{"compound": "Mg in place of one Si atom 5.3 Å below the Si-terminated ZrSi2(021) surface", "system": "axes c < a < b", "method": "rev-vdW-DF2", "vertical position of Mg above the clean surface's outermost atoms [angstrom]": -5.29, "Mg displacement from the ideal lattice site [angstrom]": 0.05, "Mg–Si nearest-neighbour distance [angstrom]": 2.68, "Mg–Zr nearest-neighbour distance [angstrom]": 2.91, "Bader effective charge of Mg [e]": 1.38, "Δr_max (host atoms) [angstrom]": 0.17}